Calculated properties

crystal & space group & theory & remark & CBM effective mass [m_0] \\
\hline
Ga$_{2}$CdSiO$_{6}$ & R3 & DFT-PBEsol & - & 0.25 \\
LiCsSO$_{4}$ & F$\bar{4}$3m & DFT-PBEsol & - & 0.57 \\
LiZnSbO4 & I-4 & MS-PBEl & - & 0.44 \\
IrNaS$_{2}$ & P$\bar{3}$m1 & WC & - & 0.37 \\
BiAsTe3 & P21/m & optB86b-vdW & - & 0.16 \\
PdYP & F$\bar{4}$3m & DFT (LDA) & doubtful & 0.40 \\
Rb2Au2HfS4 & C222 & DFT-PBEsol & - & 0.28 \\
Ca3La3As2PS3 & Cm & LAK & doubtful & 0.38 \\
TlCuGeS$_{4}$ & I$\bar{4}$ & DFT (r2SCAN) & - & 0.18 \\
RbScGeCl6 & P312 & DFT-PBEsol & doubtful & 8.45 \\
AlGaCu$_{2}$O$_{4}$ & Pmma & SG4 & - & 0.54 \\
Bi$_{2}$Ag$_{2}$RbNa$_{3}$ & Pm & DFT (r2SCAN) & - & 0.16 \\
Cs2Li2ZrSe4 & C222 & DFT-PBEsol & - & 1.00 \\
NbLiTe$_{2}$ & P6$_{3}$/mmc & DFT (r2SCAN) & - & 0.52 \\
VIrGe & F-43m & DFT-PBEsol & doubtful: the gap is so narrow that the bands may be inverted & 0.36 \\
Ag$_{2}$AcBSe$_{4}$ & I222 & DFT (r2SCAN) & - & 0.48 \\
SbP3O4F4 & P1 & HSE06+D3(BJ) & doubtful & 1.51 \\
Zr2Ir2BiSb & P-4m2 & DFT-PBEsol & - & 0.19 \\
Bi$_{4}$Pd$_{4}$Zr$_{3}$ & I$\bar{4}$2m & r2SCAN+SOC & - & 0.30 \\
ordered Hf$_{0.25}$Zr$_{0.75}$I$_{2}$ & R3m & rVV10 & - & 0.53 \\
Sr2CdS3 & Immm & r2SCAN+D3(BJ) & - & 0.30 \\
InScK$_{2}$O$_{4}$ & P2/m & DFT (r2SCAN) & - & 0.39 \\
AlCuBe$_{2}$Te$_{4}$ & I$\bar{4}$2m & DFT-PBEsol & - & 0.38 \\
KCsS & R$\bar{3}$m & hybrid DFT (HSE06) & - & 0.36 \\
CaMgS2 & Cmcm & DFT (r2SCAN) & - & 0.57 \\
Sc5AgS8 & F-43m & DFT (LDA) & - & 0.57 \\
TaLiO$_{2}$ & P6$_{3}$/mmc & DFT (LDA) & doubtful & 2.23 \\
Sc$_{2}$Sr$_{3}$O$_{5}$Se & P4/mmm & DFT-PBEsol & - & 0.51 \\
TaNaF$_{6}$ & Fm$\bar{3}$m & SCAN & doubtful & 6.96 \\
Mn$_{2}$GeTe$_{4}$ & I$\bar{4}$2m & TASK & - & 0.46 \\
GaCuC$_{4}$P$_{3}$N & R3m & DFT-PBEsol & doubtful: it relaxed to a cell whose proportions differ from the given one's by over 8% & 0.96 \\
HgPdF$_{6}$ & R$\bar{3}$ & PBEsol+U & - & 3.05 \\